Calculated properties

Task: estimate the PBEsol result for tetragonal BaTiO3 [P4mm] (+1% uniaxial strain along [100]).
Answer: min. optical phonon freq. at Γ (imag. as negative) -176.7 cm⁻¹

Q: What does SevenNet-0 (machine-learned potential) give for a sheet of WVS4?
A: The min. optical phonon freq. at Γ (imag. as negative) is 108.7 cm⁻¹.

Task: estimate the optB88-vdW result for Co2AgAl [P-6m2].
Answer: net spin moment 0.42 μ_B/atom

Task: estimate the rev-vdW-DF2 result for ordered W0.5Mo0.5Te2 [P-6m2] ((0001) biaxial strain, ε = -1.5%).
Answer: cell parameter a 3.482 angstrom, c 14.20 angstrom, volumetric mass density 8.803 g/cm^3, ⟨d_NN⟩ 2.725 angstrom, shortest Mo–neighbor distance in the first coordination shell 2.722 angstrom and longest Mo bond length in the first coordination shell 2.722 angstrom

Q: What does PBEsol give for HfSiS [P4/nmm]?
A: The min. optical phonon freq. at Γ (imag. as negative) is 103.3 cm⁻¹.

Task: estimate the PBE result for V3Os3GeSi2 [Ima2].
Answer: net spin moment 0.20 μ_B/atom

Q: What does PBEsol give for BaPbTi2O6 [Imm2]?
A: The formation energy per atom is -2.82 eV per atom.

Q: What does PBE0 give for Li3BiS3 [R3c]?
A: The calculated smallest valence-to-conduction band gap at the same k-point is 4.327 eV.

Task: estimate the PBE result for strontium magnesium fluoride [Cmc21] (remark: without LO-TO splitting).
Answer: highest phonon wavenumber at q = 0 (without LO–TO splitting) 479 cm⁻¹

Q: What does PBE give for ordered Ge0.5Si0.5O2 [P2/c] (under biaxial strain of +2% in the (001) plane, other dimensions fixed)?
A: The ⟨d_NN⟩ is 1.816 angstrom, the shortest Ge–neighbor distance in the first coordination shell is 1.885 angstrom and the longest Ge bond length in the first coordination shell is 2.024 angstrom.

Task: estimate the HSE06@PBE result for PbZnS2 [P-6m2].
Answer: calculated energy gap 1.85 eV

Q: What does PBE give for PbCNi3 [Pm-3m]?
A: The bulk modulus B is 161 GPa.

Q: What does PBEsol+SOC give for bct tin [I4/mmm]?
A: The density of electronic states g(E) within roughly 0.2 eV on either side of the Fermi level is 0.540 states/eV per atom and the mean magnitude of the group velocity on the Fermi surface is 14.94 10⁵ m/s.

Q: What does PBEsol give for Mg4ReN4 [P-43m] (under biaxial strain of +3% in the (001) plane, other dimensions fixed)?
A: The net spin moment is 0.20 μ_B/atom.

Task: estimate the PBEsol result for Ag2S [Cmcm] (-2.4% biaxial strain in the (100) plane).
Answer: energy relative to the unstrained structure 2.136 meV atom⁻¹ and half-trace of the in-plane stress tensor (compression negative) -0.832 GPa

Task: estimate the SevenNet-l3i5 (machine-learned potential) result for KLaNb2Se6 [P4/mmm].
Answer: min. optical phonon freq. at Γ (imag. as negative) -77.96 cm⁻¹